Calculated properties

Compound, System, Theory, Remark, Result
S diffusion along the coincidence interface of Cu(111) with Al-terminated wurtzite AlN(0001), "matched at 13:9 surface cells, rotated by 13.9°, AlN strained by -2.2% and -2.2%", r2SCAN, this method missed its lab check; an idealized interface, "relative energy of substitutional S, referenced to the most stable S state there 0.00 eV; energy of the S–vacancy complex on Cu sites above the most stable S configuration there 0.68 eV; energy penalty for S as an interstitial or interstitialcy relative to its most stable state there 1.47 eV"
S migration in bulk Ir, -, rev-vdW-DF2, the same calculation in r2SCAN missed its lab check, "relative energy of substitutional S, referenced to the most stable S state there 0.00 eV; energy of the S–vacancy complex on Ir sites above the most stable S configuration there 0.95 eV"